DFT results

Compound  Symmetry  Case  Method  Coherence fraction κ$_{C}$/(κ$_{P}$ + κ$_{C}$) at 300 K from r2SCAN BTE calculations with one element's mass modified [%]  Relative weight of four-phonon processes in the scattering of heat-conducting phonons at 300 K after changing the mass of one atomic species (r2SCAN Boltzmann transport) [%]  κ-weighted median phonon MFP at 300 K with mass substitution on one element (Boltzmann transport, r2SCAN meta-GGA) [nm]  r2SCAN phonon thermal conductivity in the a direction at 300 K from Boltzmann transport theory with one element's mass artificially altered [W/(m K)]  κ$_{l}$,b (300 K, BTE, r2SCAN, mass substitution on one element) [W/(m K)]  r²SCAN Boltzmann transport lattice thermal conductivity κ$_{lat}$ along c at 300 K with an artificial mass for one element [W/(m K)]
GeS$_{4}$Zn$_{2}$  I$\bar{4}$2m  temperature: 300, mass of: Zn, mass: 260.0  Boltzmann equation in r2SCAN, with Zn's mass set to 260  0.61  10.8  299.0  8.06  8.06  10.88
ordered CdGeAs$_{1.5}$P$_{0.5}$  C2  temperature: 300, mass of: Ge, mass: 118.7  Boltzmann equation in r2SCAN+rVV10, with Ge's mass set to 118.7  1.00  15.0  231.1  7.96  8.43  8.24
Be$_{2}$CaTe$_{3}$  Cc  temperature: 300, mass of: Ca, mass: 12.0  Boltzmann equation in r2SCAN, with Ca's mass set to 12  3.85  5.1  55.0  2.71  2.72  3.70
GaGeO$_{3}$  P$\bar{3}$1m  temperature: 300, mass of: Ga, mass: 300.0  Boltzmann equation in r2SCAN, with Ga's mass set to 300  1.42  4.0  419.5  23.09  23.09  15.86
HgMg$_{2}$Te$_{3}$  Imm2  temperature: 300, mass of: Hg, mass: 24.3  Boltzmann equation in r2SCAN+rVV10, with Hg's mass set to 24.3  3.00  30.0  113.9  3.66  4.52  3.99
SrAl(BO3)F2  P-62c  temperature: 300, mass of: Sr, mass: 137.3  Boltzmann equation in r2SCAN, with Sr's mass set to 137.3  17.42  16.5  2.6  1.90  1.90  1.43
AlCd$_{2}$CuS$_{4}$  I$\bar{4}$  temperature: 300, mass of: Cd, mass: 200.6  Boltzmann equation in r2SCAN, with Cd's mass set to 200.6  1.92  17.9  199.6  4.92  4.92  3.86
ErYAl2O6  Pmc21  temperature: 300, mass of: Y, mass: 167.3  Boltzmann equation in r2SCAN, with Y's mass set to 167.3  5.33  4.4  94.1  12.07  11.45  9.47